{"formula": "Ti2RuSn", "sg": "Fm-3m", "xc": "GGA-PBE", "net spin moment [Bohr magnetons per atom]": 0.0}
{"formula": "MnVTe2", "sg": "R-3m", "xc": "r2SCAN+rVV10", "V/N [Å³ per atom]": 24}
{"formula": "triclinic BiSb3O6", "sg": "P1, #1", "xc": "PBEsol, on the structure from rev-vdW-DF2", "clamped-ion dielectric permittivity within GGA-PBEsol": 5.4}
{"formula": "tetragonal ThCoGe3", "sg": "I4mm, #107", "xc": "GGA-PBEsol", "V/N [Å³ per atom]": 18}